Computed values

compound; space group; theory; reflectivity for light of wavelength 450 nm [%]; reflectivity for light of wavelength 550 nm [%]; reflectivity for light of wavelength 633 nm [%]; reflectivity for light of wavelength 650 nm [%]
C15b-type InCu4Yb; -; DFT (r2SCAN); 58; 69; 59; 56
La4NiGa3; Pmm2; DFT (r2SCAN); 54; 57; 57; 57
Ag4Mg2La3; No. 12; DFT (r2SCAN); 52; 63; 67; 68
Sc6Ir5Ge; Immm; DFT (r2SCAN); 31; 46; 61; 63
PtRhLaCa; No. 38; DFT (r2SCAN); 54; 53; 54; 55
Al4Hf3C6; No. 166; DFT (r2SCAN); 27; 25; 35; 37
Ga3RuBa; No. 221; DFT (r2SCAN); 43; 43; 43; 42
Zn8CuIr2; No. 71; DFT (r2SCAN); 56; 58; 62; 63
AlCuLu; No. 189; DFT (r2SCAN); 54; 53; 55; 56
YIrSi2; Cmcm; DFT (r2SCAN); 42; 54; 55; 55
In3Cu2Sr; No. 63; DFT (r2SCAN); 64; 63; 61; 61
RuMnV4; No. 123; DFT (r2SCAN); 59; 60; 59; 59